| Compound | System | Functional | Remark | Result |
|---|---|---|---|---|
| hydroxylated (101) face of α-cristobalite SiO2 with 4.9 OH nm⁻² present as single silanols | band of the Si-O stretch of OH bonded to Si (mixed with the bend of OH bonded to Si; motion of the slab's own bonds; 8 modes per cell) at the reacting site before the step O-H* + SiPh(OMe)3 → O-SiPh(OMe)2* + MeOH, 1.6 nm² supercell | DFT (PBEsol) | not checked against measurements | absolute IR intensity A per cell (E-field perpendicular to the surface) 510 km/mol |
| Si(100)-(2×1), with one H on each dimer atom | band of the bend of CH bonded to two C and Hf (mixed with the C-C stretch of CH bonded to two C and Hf; the 2nd highest in wavenumber of 6 such; 3 modes per cell) at the reacting site after the step Si-H* + Hf(MeCp)2Me(OMe) → Si-Hf(MeCp)2(OMe)* + CH4, 1.2 nm² cell | DFT (PBEsol) | not checked against measurements; the product may have lower forms | absolute IR intensity A per cell (E-field perpendicular to the surface) 0.5 km/mol |
| bare hexagonal La2O3(0001) | band of the C-H stretch of CH3 bonded to N (the 3rd highest in wavenumber of 3 such; one mode per cell) at the reacting site after the step SiMe3(NMe2) → SiMe3* + NMe2*, 1.2 nm² cell | r²SCAN+rVV10 | not checked against measurements; the product may have lower forms | absolute IR intensity A per cell (E-field perpendicular to the surface) 8.1 km/mol |
| hydroxylated m-HfO2(-111) with 2.3 terminal and 2.3 bridging OH groups per nm² | band of the scissor of CH2 bonded to C and Si (one mode per cell) at the reacting site after the step O-H* + Si(nPr)Cl3 → O-Si(nPr)Cl2* + HCl, 1.3 nm² supercell | DFT (PBEsol) | not checked against measurements; the product may have lower forms; rough, from few k-points | infrared intensity per cell, sum of the two in-plane polarizations 3.1 km/mol |
| pristine Ru(0001) slab | band of the C-H stretch of CH3 bonded to Si (the higher in wavenumber of 2 such; one mode per cell) at the reacting site after the step SiMe3* → SiMe2* + Me* (earlier: SiMe3(NMe2) dissociates at its bond to NMe2), 1.0 nm² supercell | rev-vdW-DF2 | not checked against measurements; the product may have lower forms | absolute IR intensity A per cell (E-field perpendicular to the surface) 2.9 km/mol |
| β-Si3N4(0001) with 6.0 NH2 and 6.0 NH per nm² | band of the bend of NH bonded to two Si (the higher in wavenumber of 2 such; 3 modes per cell) at the reacting site before the step N-H* + HfBr4 → N-HfBr3* + HBr, 1.5 nm² cell | r²SCAN+rVV10 | not checked against measurements | absolute IR intensity A per cell (E-field perpendicular to the surface) 39 km/mol |
| 4H-SiC(0001) surface with each topmost Si atom terminated by one H | band of the torsion of CH3 bonded to N (mixed with the skeletal bend at Hf bonded to three N and Si; rock of CH3 bonded to N; 4 modes per cell) at the reacting site after the step Si-H* + Hf(NMe2)4 → Si-Hf(NMe2)3* + HNMe2, 1.0 nm² supercell | DFT (PBEsol) | not checked against measurements; the product may have lower forms; rough, from few k-points | infrared intensity per cell, sum of the two in-plane polarizations 22 km/mol |
| bare Co(0001) | band of the bend of CH bonded to two C and Co (mixed with the bend of CH bonded to two C; the 2nd highest in wavenumber of 3 such; 2 modes per cell) at the reacting site after the step aniline → NHPh* + H* (aniline dissociates at a bond to H), 0.8 nm² cell | r²SCAN+rVV10 | not checked against measurements; the product may have lower forms | absolute IR intensity A per cell (E-field perpendicular to the surface) 0.3 km/mol |
| amorphous InGaZnO4 surface model (OH coverage = 6.9 nm⁻²) | band of the antisymmetric deformation of CH3 bonded to Al (4 modes per cell) at the reacting site before the step O-H* + O-AlMe2* → (O)2AlMe* + CH4 (earlier: AlMe3 monomer binds at O-H and loses Me as CH4), 1.2 nm² supercell | rev-vdW-DF2 | not checked against measurements; one small patch, and a learned potential made the glass | absolute IR intensity A per cell (E-field perpendicular to the surface) 2.4 km/mol |
| pristine Cu(111) slab | band of the bend of CH bonded to two C and Cu (the 5th highest in wavenumber of 8 such; one mode per cell) at the reacting site after the step RuCp2 → Ru(C5H5)* + C5H5*, 0.9 nm² supercell | DFT (PBEsol) | not checked against measurements; the product may have lower forms | absolute IR intensity A per cell (E-field perpendicular to the surface) 0.0 km/mol |
| AlN(10-10), with one NH2 on each top Al and one H on each top N | band of the Hf-N stretch of NH bonded to Al and Hf (mixed with the Hf-N stretch of NH2 bonded to Hf; one mode per cell) at the reacting site before the step N-H* + N-Hf(NH2)3* → (N)2Hf(NH2)2* + NH3 (earlier: HfCl4 binds at N-H and loses Cl as HCl, then NH3 replaces the grafted group's Cl with NH2, releasing HCl (three times)), 0.9 nm² cell | r²SCAN+rVV10 | not checked against measurements; less sure, as it couples to atoms that were held | absolute IR intensity A per cell (E-field perpendicular to the surface) 3.3 km/mol |
| pristine Mo(110) slab | band of the C-O stretch of CO bonded to W (2 modes per cell) at the reacting site after the step W(CO)6 → W(CO)5* + CO*, 1.1 nm² supercell | DFT (PBEsol) | not checked against measurements; the product may have lower forms | absolute IR intensity A per cell (E-field perpendicular to the surface) 650 km/mol |
| clean AlAs(110) surface | band of the skeletal bend at C bonded to As and three C (mixed with the C-As stretch of AsH bonded to Al and C; bend of AsH bonded to Al and C; the higher in wavenumber of 2 such; one mode per cell) at the reacting site after the step AsH2C(CH3)3(g) → AsHC(CH3)3* + H* (at two bonded surface atoms (bare Al and bare As)), 1.4 nm² supercell | DFT (PBEsol) | not checked against measurements; the product may have lower forms | absolute IR intensity A per cell (E-field perpendicular to the surface) 0.1 km/mol |
| pristine Ir(111) slab | band of the rock of CH3 bonded to C (mixed with the twist of CH2 bonded to C and Ir; twist of CH2 bonded to C and Zn; the highest in wavenumber of 3 such; 2 modes per cell) at the reacting site before the step ZnEt* → Zn* + Et* (earlier: ZnEt2 dissociates at its bond to Et), 1.0 nm² supercell | DFT (PBEsol) | not checked against measurements | absolute IR intensity A per cell (E-field perpendicular to the surface) 0.0 km/mol |
| hydroxylated α-Al2O3(0001), with 15.3 bridging OH per nm² | band of the bend of CH bonded to two C and Ru (mixed with the C-C stretch of CH bonded to two C and Ru; umbrella of CH3 bonded to C; the highest in wavenumber of 5 such; 2 modes per cell) at the reacting site after the step O-H* + Ru(EtCp)2 → O-Ru(EtCp)* + EtCpH, 1.4 nm² cell | DFT (PBEsol) | not checked against measurements; the product may have lower forms; rough, from few k-points | infrared intensity per cell, sum of the two in-plane polarizations 15 km/mol |
| Si0.5Ge0.5(100)-(2×1), with one H on each dimer atom | band of the bend of GeH bonded to Ge and two Si (mixed with the bend of GeH bonded to two Ge and Si; 4 modes per cell), 1.2 nm² cell | rev-vdW-DF2 | not checked against measurements; one random arrangement of the alloy | absolute IR intensity A per cell (E-field perpendicular to the surface) 0.8 km/mol |
| ZB ZnS(110) at a coverage of 1 H2S per top-layer Zn (2/3 as H2S*, 1/3 as SH* + H*) | band of the S-H stretch of weakly hydrogen-bonded SH2 bonded to Zn (the highest in wavenumber of 4 such; one mode per cell), 1.2 nm² supercell | DFT (PBEsol) | not checked against measurements | absolute IR intensity A per cell (E-field perpendicular to the surface) 20 km/mol |
| adsorbate-free GaN(10-10) | band of the C-H stretch of CH3 bonded to N (one mode per cell) at the reacting site after the step Hf(NMe2)4 → Hf(NMe2)3* + NMe2*, 1.0 nm² supercell | DFT (PBEsol) | not checked against measurements; the product may have lower forms | absolute IR intensity A per cell (E-field perpendicular to the surface) 0.1 km/mol |